First-principles data

According to rev-vdW-DF2, the band of the Si-O stretch of OH bonded to Si (the lower in wavenumber of 2 such; one mode per cell) at the reacting site after the step O-H* + O-MoOCl3* → (O)2MoOCl2* + HCl (earlier: MoOCl4 binds at O-H and loses Cl as HCl) on OH-terminated amorphous SiO2 (4.1 OH nm⁻²) (cell area 1.5 nm²) (remark: one small patch, and a learned potential made the glass; the product may have lower forms) has a mean length of the stretching bonds of 1.642 Å.